Calculated properties

Q: What does GGA-PBE give for zinc-blende Si0.5Ge0.5?
A: The theoretical electronic band gap is 0.61 eV.
In experiments on Si0.5Ge0.5 (alloy, amorphous), the optical gap is 1.43 eV (film, hydrogenated a-Si,Ge:H, about 50 at.% Ge, magnetron sputtered, Tauc plot).

Task: estimate the r2SCAN meta-GGA result for Mg4As2S (P-6m2, No. 187).
Answer: theoretical electronic band gap 1.07 eV

Q: What does GGA-PBE give for GaInCu2S4 (I-4, No. 82) (lattice parameters set to Cu2InGaSe4 values)?
A: The theoretical electronic band gap is 0.00 eV.

Q: What does HSE06 hybrid DFT give for Zn2Hg2S3Te (P3m1, No. 156) (sheared by +6.75% between the [1-100] and [0001] axes) (remark: doubtful: the step to a band edge, which was taken from another method's bands, may not hold here)?
A: The theoretical electronic band gap is 0.00 eV.

Task: estimate the GLLB-SC result for SnSiO4 (P2).
Answer: theoretical electronic band gap 5.57 eV

Task: estimate the GGA-PBEsol result for HfPbK2O4 (P-3m1, No. 164).
Answer: theoretical electronic band gap 0.00 eV

Task: estimate the AM05 result for BaB6 (Pm-3m, No. 221) (-1.5% isotropic strain within the (111) plane).
Answer: theoretical electronic band gap 0.00 eV

Task: estimate the GGA-PBE result for Al2CuCo (Cmme, No. 67) ((001) plane strained biaxially by +3%, remaining dimensions unchanged).
Answer: theoretical electronic band gap 0.00 eV

Q: What does HSE06@PBE give for KAsGeO (R3m, No. 160)?
A: The theoretical electronic band gap is 1.35 eV.

Task: estimate the optB88-vdW result for NaAgO (I4/mmm).
Answer: theoretical electronic band gap 1.23 eV

Task: estimate the GGA-PBE result for LaAu3SiAl (P2/m) (-3% uniaxial strain along [100]).
Answer: theoretical electronic band gap 0.00 eV

Task: estimate the rev-vdW-DF2 result for Nb3HfS8 (P2/m, No. 10).
Answer: theoretical electronic band gap 0.00 eV

Q: What does GGA-PBE give for Sn2Pt (Fm-3m, No. 225) (lattice parameters set to PtGa2 values)?
A: The theoretical electronic band gap is 0.00 eV.

Q: What does r²SCAN+rVV10 give for TaSi4C5 (P3m1, No. 156) ((0001) plane strained biaxially by +1.5%, remaining dimensions unchanged)?
A: The theoretical electronic band gap is 0.00 eV.

Task: estimate the r2SCAN meta-GGA result for Mo3Te (Fm-3m, No. 225).
Answer: theoretical electronic band gap 0.00 eV

Task: estimate the LDA (VWN) result for Sn2Cu3Ni3 (R3m, No. 160) (6 GPa).
Answer: theoretical electronic band gap 0.00 eV

Task: estimate the GGA-PBEsol result for AgZn (R-3m).
Answer: theoretical electronic band gap 0.00 eV
In the lab, AgZn (phase not stated) shows a band gap of 0 eV (metallic, no gap).

Task: estimate the revTPSS result for beta-brass (ZnCu).
Answer: theoretical electronic band gap 0.00 eV
Measurements on ZnCu (Pm-3m) find a band gap of 0 eV (metallic, no gap).

Q: What does r²SCAN0 give for SnScGeSbSe5 (P3m1, No. 156) ((0001) plane strained biaxially by +2%, remaining dimensions unchanged)?
A: The theoretical electronic band gap is 1.69 eV.

Q: What does PBE0@PBE give for AgH4BiO4 (P2/m, No. 10)?
A: The theoretical electronic band gap is 3.49 eV.

Task: estimate the rev-vdW-DF2 result for Al2Ge2O5 (P-3m1, No. 164) (lattice parameters set to Sc2Ge2O5 values).
Answer: theoretical electronic band gap 0.78 eV

Task: estimate the GGA-PBE result for NbTaHf2C4 (Imm2, No. 44).
Answer: theoretical electronic band gap 0.00 eV

Q: What does HSE06@PBE give for CaH2 (Pnma) (on the lattice of SrH2)?
A: The theoretical electronic band gap is 4.04 eV.

Task: estimate the GGA-PBE result for TiSnPb2O6 (P4/mmm, No. 123) (3 GPa).
Answer: theoretical electronic band gap 1.74 eV

Task: estimate the TPSS result for CdPtHf4 (C2/m, No. 12).
Answer: theoretical electronic band gap 0.00 eV

Task: estimate the HSE06@PBE result for AlBN2 (P3m1, No. 156) (-1.5% isotropic strain within the (0001) plane).
Answer: theoretical electronic band gap 4.72 eV

Q: What does HSEsol give for AgAlSSe (R3m) (-3% biaxial strain in the (0001) plane)?
A: The theoretical electronic band gap is 0.70 eV.

Task: estimate the SCAN result for TaHfCSi (R3m, No. 160).
Answer: theoretical electronic band gap 0.00 eV

Q: What does GGA-PBE give for Ga3YN4 (Cmmm, No. 65) (lattice parameters set to YAl3N4 values)?
A: The theoretical electronic band gap is 0.00 eV.

Q: What does DFT-LDA give for LiAlTi2O6 (Pmm2) (at 3 GPa)?
A: The theoretical electronic band gap is 2.61 eV.

Task: estimate the PBE+D3(BJ) result for ordered SnSe1.25S0.75 (P3m1, No. 156).
Answer: theoretical electronic band gap 0.67 eV

Task: estimate the MS2 result for ordered In0.75Ga0.25N (Amm2, No. 38).
Answer: theoretical electronic band gap 0.00 eV